First-principles data

MoSi2 (space group I4/mmm, No. 139), Ta impurity, chemical potentials bounded by the elemental phases or spontaneous vacancy formation, competing compounds not considered / optB86b-vdW on r²SCAN geometries (remark: not checked against measurements; may not be converged with the cell's size; this route is in doubt) / Mo-rich equilibrium activation enthalpy of interstitial diffusion, with its most stable site as the zero of energy 8.21 eV / Si-rich equilibrium activation enthalpy of interstitial diffusion, with its most stable site as the zero of energy 9.59 eV
HfN (space group Fm-3m, No. 225), Al impurity, chemical potentials bounded by the elemental phases or spontaneous vacancy formation, competing compounds not considered / optB86b-vdW on r²SCAN geometries (remark: not checked against measurements) / Hf-rich equilibrium activation enthalpy of interstitial diffusion, with its most stable site as the zero of energy 9.37 eV / N-rich equilibrium activation enthalpy of interstitial diffusion, with its most stable site as the zero of energy 11.03 eV
WSi2 (space group I4/mmm), dissolved Ti, rich limits set by the pure elements or spontaneous vacancies, ignoring other compounds / PBEsol on r²SCAN geometries (remark: not checked against measurements; may not be converged with the cell's size; this route is in doubt) / W-rich equilibrium activation enthalpy of interstitial diffusion, with its most stable site as the zero of energy 7.99 eV / Si-rich equilibrium activation enthalpy of interstitial diffusion, with its most stable site as the zero of energy 9.33 eV
TaSi2 (space group P6222), dissolved Au, rich limits set by the pure elements or spontaneous vacancies, ignoring other compounds / DFT (r2SCAN) (remark: not checked against measurements) / Ta-rich equilibrium activation enthalpy of interstitial diffusion, with its most stable site as the zero of energy 5.11 eV / Si-rich equilibrium activation enthalpy of interstitial diffusion, with its most stable site as the zero of energy 4.42 eV
Nb2N (space group P-31m, No. 162), Mo impurity, chemical potentials bounded by the elemental phases or spontaneous vacancy formation, competing compounds not considered / DFT (r2SCAN) (remark: not checked against measurements; a lower, disordered structure isn't counted; this route is in doubt) / Nb-rich equilibrium activation enthalpy of interstitial diffusion, with its most stable site as the zero of energy 6.88 eV / N-rich equilibrium activation enthalpy of interstitial diffusion, with its most stable site as the zero of energy 8.46 eV
TiB2 (space group P6/mmm), dissolved Al, rich limits set by the pure elements or spontaneous vacancies, ignoring other compounds / RPBE on r²SCAN geometries (remark: not checked against measurements; may not be converged with the cell's size; this route is in doubt) / Ti-rich equilibrium activation enthalpy of interstitial diffusion, with its most stable site as the zero of energy 8.55 eV / B-rich equilibrium activation enthalpy of interstitial diffusion, with its most stable site as the zero of energy 11.37 eV
CoSi2 (space group Fm-3m, No. 225), Ni impurity, chemical potentials bounded by the elemental phases or spontaneous vacancy formation, competing compounds not considered / DFT (r2SCAN) (remark: not checked against measurements) / Co-rich equilibrium activation enthalpy of interstitial diffusion, with its most stable site as the zero of energy 3.00 eV / Si-rich equilibrium activation enthalpy of interstitial diffusion, with its most stable site as the zero of energy 3.62 eV
Ti2N (space group P42/mnm), dissolved W, rich limits set by the pure elements or spontaneous vacancies, ignoring other compounds / PBEsol on r²SCAN geometries (remark: not checked against measurements) / Ti-rich equilibrium activation enthalpy of interstitial diffusion, with its most stable site as the zero of energy 5.47 eV / N-rich equilibrium activation enthalpy of interstitial diffusion, with its most stable site as the zero of energy 7.68 eV
TaN (space group P-6m2, No. 187), Mo impurity, chemical potentials bounded by the elemental phases or spontaneous vacancy formation, competing compounds not considered / DFT (r2SCAN) (remark: not checked against measurements; a lower, disordered structure isn't counted; this route is in doubt) / Ta-rich equilibrium activation enthalpy of interstitial diffusion, with its most stable site as the zero of energy 14.45 eV / N-rich equilibrium activation enthalpy of interstitial diffusion, with its most stable site as the zero of energy 17.10 eV
NiSi (space group Pnma, No. 62), Pd impurity, chemical potentials bounded by the elemental phases or spontaneous vacancy formation, competing compounds not considered / DFT (r2SCAN) (remark: not checked against measurements) / Ni-rich equilibrium activation enthalpy of interstitial diffusion, with its most stable site as the zero of energy 3.14 eV / Si-rich equilibrium activation enthalpy of interstitial diffusion, with its most stable site as the zero of energy 4.09 eV
WC (space group P-6m2, No. 187), Mg impurity, chemical potentials bounded by the elemental phases or spontaneous vacancy formation, competing compounds not considered / RPBE on r²SCAN geometries (remark: not checked against measurements) / W-rich equilibrium activation enthalpy of interstitial diffusion, with its most stable site as the zero of energy 7.66 eV / C-rich equilibrium activation enthalpy of interstitial diffusion, with its most stable site as the zero of energy 8.06 eV
Ta2N (space group P-31m, No. 162), Ni impurity, chemical potentials bounded by the elemental phases or spontaneous vacancy formation, competing compounds not considered / optB86b-vdW on r²SCAN geometries (remark: not checked against measurements) / Ta-rich equilibrium activation enthalpy of interstitial diffusion, with its most stable site as the zero of energy 2.89 eV / N-rich equilibrium activation enthalpy of interstitial diffusion, with its most stable site as the zero of energy 4.44 eV
HfC (space group Fm-3m), dissolved Cu, rich limits set by the pure elements or spontaneous vacancies, ignoring other compounds / DFT (r2SCAN) (remark: not checked against measurements) / Hf-rich equilibrium activation enthalpy of interstitial diffusion, with its most stable site as the zero of energy 4.76 eV / C-rich equilibrium activation enthalpy of interstitial diffusion, with its most stable site as the zero of energy 3.31 eV
TiN (space group Fm-3m, No. 225), Pt impurity, chemical potentials bounded by the elemental phases or spontaneous vacancy formation, competing compounds not considered / RPBE on r²SCAN geometries (remark: not checked against measurements) / Ti-rich equilibrium activation enthalpy of interstitial diffusion, with its most stable site as the zero of energy 6.83 eV / N-rich equilibrium activation enthalpy of interstitial diffusion, with its most stable site as the zero of energy 6.61 eV
Ta (space group Im-3m, No. 229), Mn impurity / DFT (r2SCAN) (remark: this method missed its lab check; this route is in doubt) / equilibrium Ea for interstitial diffusion, from the ground-state site 3.14 eV
TiSi2 (space group Fddd, No. 70), Ge impurity, chemical potentials bounded by the elemental phases or spontaneous vacancy formation, competing compounds not considered / RPBE on r²SCAN geometries (remark: not checked against measurements) / Ti-rich equilibrium activation enthalpy of interstitial diffusion, with its most stable site as the zero of energy 3.77 eV / Si-rich equilibrium activation enthalpy of interstitial diffusion, with its most stable site as the zero of energy 3.00 eV
Ti (space group P63/mmc, No. 194), Si impurity / DFT (r2SCAN) (remark: this method missed its lab check) / equilibrium Ea for interstitial diffusion, from the ground-state site 2.60 eV
MoN (space group Pnma, No. 62), W impurity, chemical potentials bounded by the elemental phases or spontaneous vacancy formation, competing compounds not considered / DFT (r2SCAN) (remark: not checked against measurements; the perfect host can distort, which makes this less sure; this route is in doubt) / Mo-rich equilibrium activation enthalpy of interstitial diffusion, with its most stable site as the zero of energy 10.85 eV / N-rich equilibrium activation enthalpy of interstitial diffusion, with its most stable site as the zero of energy 11.88 eV
Nb (space group Im-3m, No. 229), Si impurity / RPBE on r²SCAN geometries (remark: the same calculation in r2SCAN missed its lab check) / equilibrium Ea for interstitial diffusion, from the ground-state site 2.79 eV
WN (space group Pm-3m, No. 221), Mn impurity, chemical potentials bounded by the elemental phases or spontaneous vacancy formation, competing compounds not considered / DFT (r2SCAN) (remark: not checked against measurements; this route is in doubt) / W-rich equilibrium activation enthalpy of interstitial diffusion, with its most stable site as the zero of energy 5.77 eV / N-rich equilibrium activation enthalpy of interstitial diffusion, with its most stable site as the zero of energy 5.77 eV
Ta4N3 (space group I4/mmm), dissolved Mo, an ordered alloy, rich limits set by the pure elements or spontaneous vacancies, ignoring other compounds / optB86b-vdW on r²SCAN geometries (remark: not checked against measurements; this route is in doubt) / Ta-rich equilibrium activation enthalpy of interstitial diffusion, with its most stable site as the zero of energy 9.90 eV / N-rich equilibrium activation enthalpy of interstitial diffusion, with its most stable site as the zero of energy 10.69 eV
Ta2C (space group P-3m1, No. 164), W impurity, chemical potentials bounded by the elemental phases or spontaneous vacancy formation, competing compounds not considered / PBEsol on r²SCAN geometries (remark: not checked against measurements) / Ta-rich equilibrium activation enthalpy of interstitial diffusion, with its most stable site as the zero of energy 9.97 eV / C-rich equilibrium activation enthalpy of interstitial diffusion, with its most stable site as the zero of energy 10.97 eV
NbN (space group P-6m2), dissolved W, rich limits set by the pure elements or spontaneous vacancies, ignoring other compounds / optB86b-vdW on r²SCAN geometries (remark: not checked against measurements; this route is in doubt) / Nb-rich equilibrium activation enthalpy of interstitial diffusion, with its most stable site as the zero of energy 12.95 eV / N-rich equilibrium activation enthalpy of interstitial diffusion, with its most stable site as the zero of energy 15.63 eV
Ti5Si3 (space group P63/mcm, No. 193), Ni impurity, chemical potentials bounded by the elemental phases or spontaneous vacancy formation, competing compounds not considered / optB86b-vdW on r²SCAN geometries (remark: not checked against measurements; a lower electronic state may exist) / Ti-rich equilibrium activation enthalpy of interstitial diffusion, with its most stable site as the zero of energy 1.04 eV / Si-rich equilibrium activation enthalpy of interstitial diffusion, with its most stable site as the zero of energy 0.91 eV